Relaxed structures from a DFT study of Al(CH3)3 adsorbed on Mo(110) precovered with 10.7 O per nm²

They can include metastable forms and reference structures, such as a clean host or a free molecule. Learned potentials proposed many of the starting structures, and made any amorphous part.

A slab (AlC3H9Mo64O12), relaxed in rev-vdW-DF2 with the first 32 atoms held:
89
Lattice="10.9074 0 0 -3.6358 10.2836 0 0 0 25" pbc="T T F"
Mo 0 0 6
Mo 2.727 0 6
Mo 5.454 0 6
Mo 8.181 0 6
Mo -0.909 2.571 6
Mo 1.818 2.571 6
Mo 4.545 2.571 6
Mo 7.272 2.571 6
Mo -1.818 5.142 6
Mo 0.909 5.142 6
Mo 3.636 5.142 6
Mo 6.363 5.142 6
Mo -2.727 7.713 6
Mo 0 7.713 6
Mo 2.727 7.713 6
Mo 5.454 7.713 6
Mo 0.909 1.285 8.226
Mo 3.636 1.285 8.226
Mo 6.363 1.285 8.226
Mo 9.089 1.285 8.226
Mo 0 3.856 8.226
Mo 2.727 3.856 8.226
Mo 5.454 3.856 8.226
Mo 8.181 3.856 8.226
Mo -0.909 6.427 8.226
Mo 1.818 6.427 8.226
Mo 4.545 6.427 8.226
Mo 7.272 6.427 8.226
Mo -1.818 8.998 8.226
Mo 0.909 8.998 8.226
Mo 3.636 8.998 8.226
Mo 6.363 8.998 8.226
Mo 1.818 2.558 10.431
Mo 4.548 2.554 10.445
Mo 7.286 2.557 10.443
Mo 0.933 5.118 10.438
Mo 0.028 7.721 10.439
Mo -0.911 2.581 10.466
Mo -1.774 5.106 10.494
Mo 3.668 5.107 10.491
Mo 6.417 5.099 10.49
Mo -2.687 7.686 10.489
Mo 2.76 7.695 10.476
Mo 5.49 7.687 10.486
Mo -3.623 10.276 10.475
Mo -0.901 10.279 10.467
Mo 1.825 10.28 10.472
Mo 4.562 10.271 10.48
Mo 0.835 1.218 12.637
Mo 6.333 1.161 12.63
Mo 2.75 3.887 12.649
Mo -0.633 6.41 12.639
Mo 1.967 6.446 12.644
Mo 9.018 1.2 12.661
Mo 3.582 1.278 12.728
Mo 5.586 3.703 12.694
Mo 0.126 3.811 12.723
Mo 7.449 6.347 12.738
Mo 4.75 6.371 12.736
Mo -1.739 8.939 12.722
Mo 3.709 8.899 12.737
Mo 6.439 8.867 12.721
Mo 0.972 8.952 12.717
Mo 8.203 3.665 12.824
O 4.079 2.944 13.844
O 3.228 5.471 13.842
O 4.94 0.34 13.879
O 7.649 0.302 13.879
O 10.354 0.32 13.85
O 2.152 0.361 13.878
O 6.06 5.34 13.887
O 8.928 5.406 13.892
O -0.426 7.988 13.906
O 2.281 8.002 13.912
O 5.029 7.988 13.943
O 7.776 7.965 13.912
H 1.066 3.088 14.472
H 7.249 2.654 14.648
C 0.404 3.721 15.143
C 7.995 3.091 15.349
Al -1.473 4.511 15.406
H 1.099 4.444 15.596
H 8.416 2.202 15.845
H 0.178 2.94 15.901
H 7.324 3.625 16.05
H -0.684 6.424 16.896
C -1.425 5.616 17.008
H 8.502 6.092 17.172
H -1.169 5.052 17.918

A slab (AlC3H9Mo64O12), relaxed in rev-vdW-DF2 with the first 32 atoms held:
89
Lattice="10.9074 0 0 -3.6358 10.2836 0 0 0 25" pbc="T T F"
Mo 0 0 6
Mo 2.727 0 6
Mo 5.454 0 6
Mo 8.181 0 6
Mo -0.909 2.571 6
Mo 1.818 2.571 6
Mo 4.545 2.571 6
Mo 7.272 2.571 6
Mo -1.818 5.142 6
Mo 0.909 5.142 6
Mo 3.636 5.142 6
Mo 6.363 5.142 6
Mo -2.727 7.713 6
Mo 0 7.713 6
Mo 2.727 7.713 6
Mo 5.454 7.713 6
Mo 0.909 1.285 8.226
Mo 3.636 1.285 8.226
Mo 6.363 1.285 8.226
Mo 9.089 1.285 8.226
Mo 0 3.856 8.226
Mo 2.727 3.856 8.226
Mo 5.454 3.856 8.226
Mo 8.181 3.856 8.226
Mo -0.909 6.427 8.226
Mo 1.818 6.427 8.226
Mo 4.545 6.427 8.226
Mo 7.272 6.427 8.226
Mo -1.818 8.998 8.226
Mo 0.909 8.998 8.226
Mo 3.636 8.998 8.226
Mo 6.363 8.998 8.226
Mo 1.825 2.559 10.445
Mo 0.021 7.702 10.449
Mo -0.857 2.53 10.458
Mo 7.324 2.53 10.496
Mo 4.553 2.552 10.478
Mo -1.761 5.103 10.474
Mo 3.656 5.127 10.472
Mo 6.397 5.108 10.473
Mo 0.927 5.156 10.451
Mo -2.712 7.709 10.48
Mo 2.733 7.709 10.471
Mo 5.467 7.691 10.476
Mo 4.571 10.244 10.475
Mo -0.915 10.279 10.466
Mo 1.829 10.264 10.474
Mo 7.274 10.274 10.452
Mo 2.852 3.914 12.64
Mo 7.346 6.212 12.608
Mo -1.79 9.001 12.552
Mo 9.186 0.959 12.715
Mo 6.453 1.208 12.725
Mo 0.95 1.29 12.744
Mo 3.673 1.358 12.66
Mo 8.393 3.645 12.727
Mo 5.62 3.784 12.728
Mo 0.242 3.913 12.685
Mo -0.873 6.43 12.719
Mo 1.905 6.448 12.712
Mo 4.639 6.369 12.727
Mo 3.696 8.877 12.721
Mo 0.933 9.037 12.732
Mo 6.461 8.827 12.834
O -0.887 2.579 13.742
O 8.682 5.375 13.84
O 7.726 0.256 13.927
O 4.945 0.403 13.884
O 6.943 2.841 13.906
O 4.106 2.959 13.864
O 5.975 5.43 13.901
O 0.482 5.485 13.895
O 3.199 5.471 13.898
O -0.58 8.139 13.857
O 2.23 8.084 13.923
O 4.978 7.966 13.966
H 7.329 7.328 14.795
H 2.754 1.046 14.896
Al 10.716 0.117 14.988
C 1.669 1.148 15.064
C 7.426 8.367 15.142
H 1.495 2.161 15.458
H -2.445 8.424 15.519
H 1.597 0.471 15.953
H 6.701 8.368 15.981
H 9.529 1.861 16.446
H 8.697 0.291 16.528
C 9.686 0.774 16.51
H 10.196 0.557 17.463

A slab (AlC3H9Mo64O12), relaxed in rev-vdW-DF2 with the first 32 atoms held:
89
Lattice="10.9074 0 0 -3.6358 10.2836 0 0 0 25" pbc="T T F"
Mo 0 0 6
Mo 2.727 0 6
Mo 5.454 0 6
Mo 8.181 0 6
Mo -0.909 2.571 6
Mo 1.818 2.571 6
Mo 4.545 2.571 6
Mo 7.272 2.571 6
Mo -1.818 5.142 6
Mo 0.909 5.142 6
Mo 3.636 5.142 6
Mo 6.363 5.142 6
Mo -2.727 7.713 6
Mo 0 7.713 6
Mo 2.727 7.713 6
Mo 5.454 7.713 6
Mo 0.909 1.285 8.226
Mo 3.636 1.285 8.226
Mo 6.363 1.285 8.226
Mo 9.089 1.285 8.226
Mo 0 3.856 8.226
Mo 2.727 3.856 8.226
Mo 5.454 3.856 8.226
Mo 8.181 3.856 8.226
Mo -0.909 6.427 8.226
Mo 1.818 6.427 8.226
Mo 4.545 6.427 8.226
Mo 7.272 6.427 8.226
Mo -1.818 8.998 8.226
Mo 0.909 8.998 8.226
Mo 3.636 8.998 8.226
Mo 6.363 8.998 8.226
Mo 2.807 0.011 10.436
Mo 1.826 2.577 10.441
Mo 4.568 2.572 10.43
Mo 7.286 2.562 10.436
Mo 3.578 5.16 10.434
Mo 2.782 7.707 10.443
Mo 1.894 10.28 10.449
Mo 0.065 0.008 10.454
Mo 8.246 0.001 10.463
Mo -0.907 2.58 10.469
Mo 0.878 5.131 10.498
Mo 6.321 5.15 10.491
Mo -2.681 7.689 10.502
Mo 0.056 7.676 10.498
Mo 5.494 7.701 10.461
Mo 9.071 5.139 10.551
Mo 3.707 1.223 12.648
Mo 5.31 3.806 12.56
Mo -1.447 9.004 12.634
Mo 1.005 1.192 12.653
Mo 9.182 1.244 12.728
Mo 6.436 1.271 12.717
Mo 2.695 3.725 12.656
Mo 8.085 3.747 12.681
Mo 4.13 6.331 12.717
Mo 1.307 8.995 12.656
Mo 3.99 9.011 12.652
Mo 6.714 9.032 12.666
Mo 0.018 3.694 12.77
Mo 1.338 6.342 12.817
Mo 6.787 6.403 12.841
Mo -1.418 6.425 12.971
O 2.668 7.632 13.655
O 5.414 7.689 13.683
O -0.081 7.849 13.724
O 8.133 7.837 13.745
O 5.033 0.339 13.877
O 7.781 0.308 13.909
O 10.559 0.337 13.917
O 2.351 0.352 13.877
O 9.416 2.878 13.92
O 6.571 2.965 13.878
O 8.076 5.348 13.929
O -0.002 5.367 13.908
C 1.616 3.321 14.657
H 0.529 3.126 14.85
H 2.08 2.438 15.122
Al 4.221 4.119 15.136
H 1.754 4.222 15.292
H 3.514 6.699 15.622
H 4.413 1.618 15.909
C 4.113 5.883 16.044
H 5.138 6.267 16.189
C 4.538 2.614 16.354
H 5.579 2.684 16.711
H 3.707 5.647 17.043
H 3.878 2.698 17.233

A slab (AlC3H9Mo64O12), relaxed in rev-vdW-DF2 with the first 32 atoms held:
89
Lattice="10.9074 0 0 -3.6358 10.2836 0 0 0 25" pbc="T T F"
Mo 0 0 6
Mo 2.727 0 6
Mo 5.454 0 6
Mo 8.181 0 6
Mo -0.909 2.571 6
Mo 1.818 2.571 6
Mo 4.545 2.571 6
Mo 7.272 2.571 6
Mo -1.818 5.142 6
Mo 0.909 5.142 6
Mo 3.636 5.142 6
Mo 6.363 5.142 6
Mo -2.727 7.713 6
Mo 0 7.713 6
Mo 2.727 7.713 6
Mo 5.454 7.713 6
Mo 0.909 1.285 8.226
Mo 3.636 1.285 8.226
Mo 6.363 1.285 8.226
Mo 9.089 1.285 8.226
Mo 0 3.856 8.226
Mo 2.727 3.856 8.226
Mo 5.454 3.856 8.226
Mo 8.181 3.856 8.226
Mo -0.909 6.427 8.226
Mo 1.818 6.427 8.226
Mo 4.545 6.427 8.226
Mo 7.272 6.427 8.226
Mo -1.818 8.998 8.226
Mo 0.909 8.998 8.226
Mo 3.636 8.998 8.226
Mo 6.363 8.998 8.226
Mo 2.737 7.695 10.417
Mo 2.682 0.011 10.483
Mo 5.411 0.006 10.47
Mo 10.86 0.008 10.471
Mo -0.85 2.548 10.463
Mo 1.875 2.531 10.501
Mo 7.322 2.535 10.498
Mo 4.592 2.555 10.456
Mo -1.732 5.145 10.452
Mo 0.992 5.135 10.476
Mo 3.725 5.141 10.451
Mo 6.45 5.156 10.45
Mo -2.708 7.725 10.483
Mo 0.022 7.724 10.459
Mo 5.472 7.712 10.469
Mo 4.494 10.279 10.481
Mo 3.159 3.819 12.644
Mo 5.848 3.899 12.644
Mo 0.833 8.863 12.605
Mo 3.519 8.897 12.626
Mo 6.289 8.916 12.642
Mo 0.385 3.831 12.673
Mo 8.592 3.868 12.66
Mo -0.755 6.335 12.71
Mo 1.962 6.337 12.671
Mo 7.412 6.344 12.727
Mo 4.637 6.393 12.734
Mo -1.911 8.915 12.664
Mo 0.492 1.164 12.816
Mo 3.292 1.163 12.821
Mo 8.701 1.21 12.811
Mo 5.928 1.284 12.812
O 9.965 2.543 13.698
O 4.572 2.597 13.719
O 7.23 2.729 13.713
O 7.281 0.207 13.833
O 1.827 2.572 13.805
O -0.525 8.031 13.85
O 0.606 5.431 13.9
O 3.262 5.428 13.899
O 8.756 5.437 13.929
O 6.006 5.467 13.925
O 7.615 8.041 13.866
O 4.872 8.083 13.862
H 4.162 0.069 14.587
H 10.481 0.078 14.629
C 3.513 0.55 15.364
C 0.224 0.568 15.389
Al 1.875 1.733 15.47
H 4.245 1.134 15.948
H -0.457 9.95 15.935
H 10.416 1.188 15.957
H -3.095 9.981 15.989
H 2.78 3.686 16.849
C 1.894 3.034 16.921
H 1.005 3.684 16.875
H 1.91 2.562 17.916

A slab (AlC3H9Mo64O12), relaxed in rev-vdW-DF2 with the first 32 atoms held:
89
Lattice="10.9074 0 0 -3.6358 10.2836 0 0 0 25" pbc="T T F"
Mo 0 0 6
Mo 2.727 0 6
Mo 5.454 0 6
Mo 8.181 0 6
Mo -0.909 2.571 6
Mo 1.818 2.571 6
Mo 4.545 2.571 6
Mo 7.272 2.571 6
Mo -1.818 5.142 6
Mo 0.909 5.142 6
Mo 3.636 5.142 6
Mo 6.363 5.142 6
Mo -2.727 7.713 6
Mo 0 7.713 6
Mo 2.727 7.713 6
Mo 5.454 7.713 6
Mo 0.909 1.285 8.226
Mo 3.636 1.285 8.226
Mo 6.363 1.285 8.226
Mo 9.089 1.285 8.226
Mo 0 3.856 8.226
Mo 2.727 3.856 8.226
Mo 5.454 3.856 8.226
Mo 8.181 3.856 8.226
Mo -0.909 6.427 8.226
Mo 1.818 6.427 8.226
Mo 4.545 6.427 8.226
Mo 7.272 6.427 8.226
Mo -1.818 8.998 8.226
Mo 0.909 8.998 8.226
Mo 3.636 8.998 8.226
Mo 6.363 8.998 8.226
Mo 4.539 2.568 10.435
Mo 6.408 5.149 10.429
Mo -0.912 10.272 10.423
Mo 7.245 10.271 10.449
Mo 5.452 0.011 10.471
Mo -0.861 2.543 10.479
Mo 1.847 2.528 10.45
Mo 7.286 2.553 10.468
Mo -1.745 5.128 10.488
Mo 0.978 5.111 10.495
Mo 3.68 5.138 10.485
Mo -2.697 7.701 10.466
Mo 0.025 7.702 10.507
Mo 2.744 7.704 10.492
Mo 5.447 7.716 10.468
Mo 4.544 10.275 10.464
Mo 6.274 1.336 12.61
Mo 5.767 3.94 12.65
Mo 8.385 3.861 12.618
Mo -1.832 8.884 12.641
Mo 0.858 0.998 12.675
Mo 3.497 1.225 12.658
Mo 9.01 1.262 12.741
Mo 0.302 3.769 12.719
Mo 3.024 3.926 12.714
Mo 1.938 6.356 12.746
Mo 4.715 6.439 12.749
Mo 7.404 6.402 12.67
Mo 6.36 8.914 12.71
Mo 0.836 8.951 12.671
Mo -0.719 6.273 12.819
Mo 3.579 9.004 12.756
O 1.858 2.51 13.667
O 4.739 2.468 13.703
O 9.658 2.886 13.811
O 10.357 0.278 13.909
O 7.52 0.429 13.881
O 3.322 5.49 13.938
O -0.518 8.037 13.895
O 7.718 8.025 13.889
O 2.169 8.06 13.889
O 4.929 8.083 13.942
O 8.593 5.421 14.032
O 6.035 5.499 14.059
C 0.473 5.44 14.589
H 0.53 4.362 14.874
H 1.4 5.892 14.984
H -0.334 5.854 15.214
Al 7.303 5.283 15.473
H 6.47 2.792 15.649
H 8.201 2.913 16.009
C 7.233 3.429 16.122
H 6.632 7.572 16.416
H -2.533 7.342 16.585
C 7.404 6.827 16.665
H 7 3.452 17.2
H 7.264 6.526 17.714

A slab (Mo64O12), relaxed in rev-vdW-DF2 with the first 32 atoms held:
76
Lattice="10.9074 0 0 -3.6358 10.2836 0 0 0 25" pbc="T T F"
Mo 0 0 6
Mo 2.727 0 6
Mo 5.454 0 6
Mo 8.181 0 6
Mo -0.909 2.571 6
Mo 1.818 2.571 6
Mo 4.545 2.571 6
Mo 7.272 2.571 6
Mo -1.818 5.142 6
Mo 0.909 5.142 6
Mo 3.636 5.142 6
Mo 6.363 5.142 6
Mo -2.727 7.713 6
Mo 0 7.713 6
Mo 2.727 7.713 6
Mo 5.454 7.713 6
Mo 0.909 1.285 8.226
Mo 3.636 1.285 8.226
Mo 6.363 1.285 8.226
Mo 9.089 1.285 8.226
Mo 0 3.856 8.226
Mo 2.727 3.856 8.226
Mo 5.454 3.856 8.226
Mo 8.181 3.856 8.226
Mo -0.909 6.427 8.226
Mo 1.818 6.427 8.226
Mo 4.545 6.427 8.226
Mo 7.272 6.427 8.226
Mo -1.818 8.998 8.226
Mo 0.909 8.998 8.226
Mo 3.636 8.998 8.226
Mo 6.363 8.998 8.226
Mo 1.843 2.549 10.421
Mo -0.892 2.571 10.434
Mo 7.273 2.555 10.425
Mo 2.739 0.001 10.47
Mo 4.549 2.56 10.46
Mo -1.809 5.123 10.472
Mo 0.91 5.125 10.458
Mo 3.661 5.11 10.496
Mo 6.387 5.107 10.473
Mo -2.686 7.689 10.488
Mo 0.008 7.712 10.468
Mo 2.756 7.698 10.487
Mo 5.496 7.686 10.496
Mo -3.611 10.282 10.487
Mo 1.825 10.282 10.483
Mo 4.571 10.275 10.487
Mo 8.273 3.731 12.632
Mo 0.101 3.799 12.574
Mo 1.93 6.456 12.639
Mo 6.361 1.216 12.652
Mo 9.027 1.223 12.661
Mo 0.847 1.265 12.674
Mo 3.584 1.303 12.748
Mo 5.595 3.735 12.716
Mo 2.736 3.89 12.68
Mo 4.735 6.383 12.745
Mo 7.405 6.369 12.747
Mo -1.735 8.941 12.711
Mo 3.711 8.914 12.742
Mo 6.447 8.888 12.736
Mo 0.985 8.996 12.723
Mo -0.686 6.429 12.792
O 10.362 0.322 13.848
O -1.356 4.804 13.783
O 3.222 5.503 13.834
O 7.668 0.327 13.88
O 2.159 0.361 13.876
O 4.969 0.375 13.883
O 4.09 2.954 13.855
O 6.089 5.353 13.896
O -0.41 8.012 13.93
O 2.275 8.018 13.903
O 5.027 8.006 13.946
O 7.789 7.958 13.918
